Calculated properties

At the LAK on r2SCAN geometries level, an O atom (bonded to 3 In; to 2 In and 1 Ga without the defect; 1.71 Å from the defect) at an O vacancy (charge +2; the missing O was bonded to 3 In and 1 Zn; nearest metals In at 2.3 Å, In at 2.3 Å, Zn at 2.5 Å, In at 2.5 Å and Ga at 3.4 Å) in amorphous phase of In-Ga-Zn-O with 3:2:1 cation stoichiometry (remark: such values missed their lab check; a learned potential made the glass; includes a lasting rearrangement of the glass) shows a quadrupole coupling C_Q of ¹⁷O of 4.08 MHz. According to LAK on r2SCAN geometries, an O atom (bonded to 3 In and 1 Zn at 1.99 to 2.29 Å) in amorphous phase of In-Ga-Zn-O with 10:1:1 cation stoichiometry (defect-free, melt-quenched sample 6) (remark: such values missed their lab check; a learned potential made the glass) has a quadrupole coupling C_Q of ¹⁷O of 1.96 MHz. At the r2SCAN with semicore states level, an O atom (bonded to 1 In and 2 Ga at 1.82 to 2.23 Å) in amorphous In-Ga-O with In:Ga = 1:5 (defect-free, melt-quenched sample 5) (remark: such values missed their lab check; a learned potential made the glass) shows a quadrupole coupling C_Q of ¹⁷O of 5.78 MHz. According to DFT-r2SCAN, an O atom (bonded to 1 In and 2 Ga; 3.87 Å from the defect) at interstitial H (charge -1; as a hydroxyl; nearest metals Ga at 2.5 Å, Ga at 2.6 Å, In at 2.8 Å, In at 3.0 Å and In at 3.1 Å) in amorphous In-Ga oxide (In:Ga = 1:2) (remark: such values missed their lab check; a learned potential made the glass; metals trap two of the electrons, and in HSE06 such forms are almost never as stable as charge +1; includes a lasting rearrangement of the glass) has a quadrupole coupling C_Q of ¹⁷O of 6.29 MHz and a field-gradient asymmetry η of 0.28. At the r2SCAN with semicore states level, an O atom (bonded to 1 In and 3 Zn at 2.02 to 2.09 Å) in amorphous In-Zn-O with In:Zn = 1:5 (defect-free, melt-quenched sample 5) (remark: such values missed their lab check; a learned potential made the glass) shows a quadrupole coupling C_Q of ¹⁷O of -2.94 MHz. At the HSE06 on r2SCAN geometries level, an O atom (bonded to 2 In and 2 Zn; 3.04 Å from the defect) at an O vacancy with one H 2.9 Å away (charge -1; as H on metal; the missing O was bonded to 1 In and 3 Zn; the metals nearest to the vacant site are Zn at 1.5 Å, Zn at 1.6 Å, Zn at 1.9 Å, In at 2.7 Å and In at 2.9 Å) in amorphous In-Zn-O with In:Zn = 1:2 (remark: such values missed their lab check; a learned potential made the glass; metals trap two of the electrons, and in HSE06 such forms are almost never as stable as charge +1) shows a quadrupole coupling C_Q of ¹⁷O of -4.08 MHz. At the HSE06 on r2SCAN geometries level, an O atom (bonded to 2 Ga and 1 Zn; 3.93 Å from the defect) at interstitial H (charge +1; as a hydroxyl; nearest metals Ga at 2.2 Å, Ga at 2.4 Å, Ga at 2.6 Å, Ga at 3.1 Å and Zn at 3.3 Å) in amorphous Ga-Zn-O with Ga:Zn = 2:1 (remark: such values missed their lab check; a learned potential made the glass) shows a quadrupole coupling C_Q of ¹⁷O of 5.45 MHz. At the LAK on r2SCAN geometries level, an O atom (bonded to 1 In, 1 Ga and 1 Zn; to 1 In, 1 Ga and 2 Zn without the defect; 3.57 Å from the defect) at an O vacancy holding two H (charge 0; as one H on metal and a hydroxyl; the missing O was bonded to 3 In; nearest metals In at 2.0 Å, In at 2.2 Å, In at 2.3 Å, Zn at 3.0 Å and In at 3.2 Å) in amorphous InGaZnO4 (remark: such values missed their lab check; a learned potential made the glass; includes a lasting rearrangement of the glass) shows a quadrupole coupling C_Q of ¹⁷O of 5.16 MHz. At the r2SCAN with semicore states level, an O atom (bonded to 2 In and 1 Ga at 2.00 to 2.13 Å) in amorphous In-Ga-O with In:Ga = 1:1 (defect-free, melt-quenched sample 7) (remark: such values missed their lab check; a learned potential made the glass) shows a quadrupole coupling C_Q of ¹⁷O of 3.68 MHz. At the LAK on r2SCAN geometries level, an O atom (bonded to 4 In at 2.22 to 2.62 Å) in amorphous In-Zn-O with In:Zn = 5:1 (defect-free, melt-quenched sample 7) (remark: such values missed their lab check; a learned potential made the glass; the sign means little, as η is near 1) shows a quadrupole coupling C_Q of ¹⁷O of 1.52 MHz. According to HSE06 on r2SCAN geometries, an O atom (bonded to 3 Ga; 2.80 Å from the defect) at an O vacancy (charge +2; the missing O was bonded to 3 Ga; nearest metals Ga at 2.1 Å, Ga at 2.2 Å, Ga at 3.0 Å, Ga at 3.1 Å and Ga at 3.3 Å) in a-Ga2O3 (remark: such values missed their lab check; a learned potential made the glass) has a quadrupole coupling C_Q of ¹⁷O of 6.72 MHz. According to LAK on r2SCAN geometries, an O atom (bonded to 1 Ga and 3 Zn at 1.89 to 2.17 Å) in amorphous phase of In-Ga-Zn-O with 1:1:4 cation stoichiometry (defect-free, melt-quenched sample 5) (remark: such values missed their lab check; a learned potential made the glass) has a quadrupole coupling C_Q of ¹⁷O of 2.48 MHz. At the DFT-r2SCAN level, an O atom (bonded to 1 Ga and 2 Zn; 2.76 Å from the defect) at an O vacancy holding two H (charge +2; as one H on metal and a hydroxyl; the missing O was bonded to 3 Ga; nearest metals Ga at 1.5 Å, Zn at 2.9 Å, Ga at 3.0 Å, Ga at 3.0 Å and Ga at 3.0 Å) in amorphous In-Ga-Zn oxide (In:Ga:Zn = 1:4:1) (remark: such values missed their lab check; a learned potential made the glass; includes a lasting rearrangement of the glass) shows a quadrupole coupling C_Q of ¹⁷O of 4.98 MHz and a field-gradient asymmetry η of 0.56. According to LAK on r2SCAN geometries, an O atom (bonded to 2 In and 1 Zn; 3.99 Å from the defect) at an O vacancy (charge 0; the missing O was bonded to 3 In; nearest metals In at 1.9 Å, In at 2.0 Å, In at 2.6 Å, Ga at 2.7 Å and Ga at 3.2 Å) in amorphous In-Ga-Zn oxide (In:Ga:Zn = 2:1:3) (remark: such values missed their lab check; a learned potential made the glass) has a quadrupole coupling C_Q of ¹⁷O of 4.33 MHz. At the LAK on r2SCAN geometries level, an O atom (bonded to 1 Ga and 3 Zn at 1.82 to 2.07 Å) in amorphous In-Ga-Zn oxide (In:Ga:Zn = 1:3:6) (defect-free, quenched sample 6) (remark: such values missed their lab check; a learned potential made the glass; the sign means little, as η is near 1) shows a quadrupole coupling C_Q of ¹⁷O of -1.95 MHz. At the HSE06 on r2SCAN geometries level, an O atom (neighbours In at 2.04 Å (which has 5 O), In at 2.12 Å (5 O), In at 2.27 Å (6 O); 3.03 Å from the defect) at an O vacancy (charge +2; the missing O was bonded to 4 In; nearest metals In at 2.6 Å, In at 2.7 Å, In at 2.7 Å, In at 2.8 Å and Zn at 3.4 Å) in amorphous In-Zn-O with In:Zn = 1:1 (remark: such values missed their lab check; a learned potential made the glass; includes a lasting rearrangement of the glass) shows a quadrupole coupling C_Q of ¹⁷O of 3.39 MHz and a field-gradient asymmetry η of 0.69. At the r2SCAN with semicore states level, an O atom (bonded to 4 In at 2.12 to 2.40 Å) in amorphous phase of In-Ga-Zn-O with 4:1:1 cation stoichiometry (defect-free, melt-quenched sample 5) (remark: such values missed their lab check; a learned potential made the glass) shows a quadrupole coupling C_Q of ¹⁷O of -3.34 MHz. At the LAK on r2SCAN geometries level, an O atom (bonded to 1 Ga and 3 Zn; 2.71 Å from the defect) at interstitial H (charge +1; as a hydroxyl; nearest metals Zn at 2.4 Å, Zn at 2.5 Å, Zn at 2.6 Å, Zn at 2.6 Å and Ga at 2.8 Å) in amorphous Ga-Zn-O with Ga:Zn = 1:5 (remark: such values missed their lab check; a learned potential made the glass) shows a quadrupole coupling C_Q of ¹⁷O of 3.25 MHz. At the LAK on r2SCAN geometries level, an O atom (bonded to 3 In and 1 Ga at 1.96 to 2.44 Å) in amorphous In-Ga-O with In:Ga = 3:1 (defect-free, melt-quenched sample 7) (remark: such values missed their lab check; a learned potential made the glass) shows a quadrupole coupling C_Q of ¹⁷O of -3.13 MHz. According to HSE06 on r2SCAN geometries, an O atom (bonded to 3 Ga; 2.90 Å from the defect) at an O vacancy (charge +2; the missing O was bonded to 2 Ga and 1 Zn; nearest metals Zn at 2.0 Å, Ga at 2.2 Å, Ga at 2.9 Å, Zn at 3.3 Å and Ga at 3.5 Å) in amorphous Ga-Zn oxide (Ga:Zn = 1:1) (remark: such values missed their lab check; a learned potential made the glass) has a quadrupole coupling C_Q of ¹⁷O of 6.50 MHz. At the r2SCAN with semicore states level, an O atom (bonded to 2 Ga and 1 Zn at 1.83 to 1.92 Å) in amorphous In-Ga-Zn oxide (In:Ga:Zn = 2:3:1) (defect-free, quenched sample 4) (remark: such values missed their lab check; a learned potential made the glass) shows a quadrupole coupling C_Q of ¹⁷O of 4.74 MHz. According to DFT-r2SCAN, an O atom (bonded to 3 In and 1 Ga; 2.71 Å from the defect) at an O vacancy with one H 2.7 Å away (charge -1; as H on metal; the missing O was bonded to 4 In; the metals nearest to the vacant site are In at 1.9 Å, In at 2.3 Å, In at 2.6 Å, In at 2.7 Å and In at 2.8 Å) in amorphous phase of In-Ga-Zn-O with 3:1:1 cation stoichiometry (remark: such values missed their lab check; a learned potential made the glass; it may ionize in a larger cell; metals trap two of the electrons, and in HSE06 such forms are almost never as stable as charge +1) has a quadrupole coupling C_Q of ¹⁷O of -2.95 MHz and a field-gradient asymmetry η of 0.62. At the LAK on r2SCAN geometries level, an O atom (bonded to 4 In at 2.14 to 2.28 Å) in amorphous In-Zn-O with In:Zn = 2:1 (defect-free, melt-quenched sample 6) (remark: such values missed their lab check; a learned potential made the glass) shows a quadrupole coupling C_Q of ¹⁷O of -2.57 MHz. According to HSE06 on r2SCAN geometries, an O atom (bonded to 3 Ga and 1 Zn; to 2 Ga and 1 Zn without the defect; 2.45 Å from the defect) at interstitial H (charge -1; as H on metal; nearest metals Ga at 1.8 Å, Zn at 1.8 Å, Zn at 2.8 Å, In at 2.9 Å and Ga at 3.1 Å) in amorphous phase of In-Ga-Zn-O with 1:3:2 cation stoichiometry (remark: such values missed their lab check; a learned potential made the glass; usually not the lowest form at this charge) has a quadrupole coupling C_Q of ¹⁷O of 3.73 MHz. According to r2SCAN with semicore states, an O atom (bonded to 3 Ga at 1.81 to 2.01 Å) in amorphous In-Ga-Zn oxide (In:Ga:Zn = 1:2:1) (defect-free, quenched sample 5) (remark: such values missed their lab check; a learned potential made the glass) has a quadrupole coupling C_Q of ¹⁷O of 5.37 MHz. At the HSE06 on r2SCAN geometries level, an O atom (bonded to 1 In and 3 Zn; 2.18 Å from the defect) at an O vacancy holding two H (charge 0; as two H on metals; the missing O was bonded to 1 In and 3 Zn; nearest metals In at 2.0 Å, Zn at 2.1 Å, Zn at 2.1 Å, Zn at 2.3 Å and In at 3.3 Å) in amorphous In-Zn oxide (In:Zn = 1:3) (remark: such values missed their lab check; a learned potential made the glass) shows a quadrupole coupling C_Q of ¹⁷O of -1.65 MHz. At the LAK on r2SCAN geometries level, an O atom (bonded to 3 Ga at 1.83 to 2.07 Å) in amorphous Ga-Zn-O with Ga:Zn = 5:1 (defect-free, melt-quenched sample 5) (remark: such values missed their lab check; a learned potential made the glass) shows a quadrupole coupling C_Q of ¹⁷O of 5.31 MHz. According to LAK on r2SCAN geometries, an O atom (bonded to 3 In at 2.05 to 2.21 Å) in a-In2O3 (defect-free, melt-quenched sample 7) (remark: such values missed their lab check; a learned potential made the glass) has a quadrupole coupling C_Q of ¹⁷O of -4.74 MHz. According to DFT-r2SCAN, an O atom (bonded to 1 In and 2 Ga; 2.79 Å from the defect) at an O vacancy with one H 2.8 Å away (charge -1; as H on metal; the missing O was bonded to 2 In and 2 Ga; the metals nearest to the vacant site are In at 1.8 Å, Ga at 1.9 Å, In at 2.2 Å, Ga at 2.5 Å and Ga at 3.6 Å) in amorphous In-Ga-O with In:Ga = 2:1 (remark: such values missed their lab check; a learned potential made the glass; metals trap two of the electrons, and in HSE06 such forms are almost never as stable as charge +1; includes a lasting rearrangement of the glass) has a quadrupole coupling C_Q of ¹⁷O of 4.50 MHz and a field-gradient asymmetry η of 0.55.